{"compound": "C₈H₁₀N₂", "space_group": "P2₁/c", "system": "at 8 GPa", "method": "optB88-vdW", "theoretical band gap [eV]": 5.34}